Computed values

formula  system  method  remark  result
the reaction Mo((CH3)3CN)2(N(CH3)2)2(g) → Mo(s) + (CH3)3CNH2(g) + CH3C(CH2)CH3(g) + 2 CH3NCH2(g) + 1/2 H2(g) + 1/2 N2(g)  -  r²SCAN+rVV10//rev-vdW-DF2  this method missed its lab check, putting depositions too far uphill  electronic reaction energy 2.61 eV; reaction free energy with each gas at 1 bar (200 °C) -0.66 eV; reaction free energy with each gas at 1 bar (300 °C) -1.27 eV; reaction free energy with each gas at 1 bar (400 °C) -1.88 eV
a-SiO$_2$ with a surface OH coverage of 4.1 per nm²  reaction iPrOH → OiPr* + H* (by O-H scission, opening one of the surface's Si-O bonds; iPrOH = isopropanol), 1.45 nm² cell, gas at 10 Pa  transition-state theory on rev-vdW-DF2//r²SCAN+rVV10  this method missed its lab check on sticking probabilities; a higher saddle may lie on the way; a lower path may exist; one patch of a glass that a learned potential made; the slab has a lower form; with estimated vibrations  Arrhenius activation energy of the reaction from the adsorbed state (250 °C) 1.32 eV; log10 of the rate constant of the reaction from the adsorbed state in s⁻¹ (250 °C) 0.3; log10 of the reverse rate constant in s⁻¹ (250 °C) 2.6; log10 of the forward rate per site in s⁻¹, ignoring the reverse reaction (250 °C) -3.4